Computed values

* TiCoSi (P-62m), (10-10) surface, 20.9 Å film: MACE-MPA-0 (machine-learned potential) surface energy 2.71 J/m²
* Au₂InGa₂ (P6₃/mmc): DFT (PBEsol) density of states within about 0.4 eV of the Fermi level 0.336 states/eV per atom
* TiCoNi₂Si₂ (Pmc2₁), neutral V_Si (next to 1 Co, 4 Ni and 4 Ti), supercell size: 24 atoms: DFT (PBE) density of states within about 0.4 eV of the Fermi level 0.805 states/eV per atom
* Fe₂RuPb (Fm3̄m), (110) facet, thickness t = 4.3 Å: DFT (PBEsol) spin polarisation near the Fermi level -32.73 %, largest spin moment on one atom 2.673 μB
* In₄TeSeS₂ (P3m1), neutral V_Te, 32-atom supercell, referenced to the pure elements: vdW-DF-C09 (remark: doubtful: it includes the strain energy of another functional's geometry) defect formation energy 1.25 eV
* tetradymite-type Sb₂SeTe₂, 2D slab, 2-layer: DFT-LDA cleavage energy 0.31 J/m²
* TiSnS₄ (P2/m), 2D slab, 2-layer: PBE+D3(BJ) cleavage energy 0.42 J/m²
* TaVF (Cm): DFT-LDA lattice constant a 4.373 Å, lattice constant b 3.058 Å, lattice constant c 5.823 Å, density 10.76 g/cm³, mean distance to the nearest neighbour 2.113 Å, β of the conventional cell 96.17 °
* MnCo (Pm3̄m), (110) facet, thickness t = 9.9 Å: PET-OMat-S (machine-learned potential) surface energy 2.39 J/m²
* CaGaN (P4/nmm), Hf_Ca, 1 of 8 replaced: DFT (PBE) (remark: doubtful) density of states within about 0.4 eV of the Fermi level 0.112 states/eV per atom
* TaW₃Si₈ (Pmmm), neutral V_W (site 1 of 2), supercell size: 24 atoms: r2SCAN meta-GGA density of states within about 0.4 eV of the Fermi level 0.263 states/eV per atom
* ZrTi3Ge4Si4 (C222): DFT-LDA density of states within about 0.4 eV of the Fermi level 0.359 states/eV per atom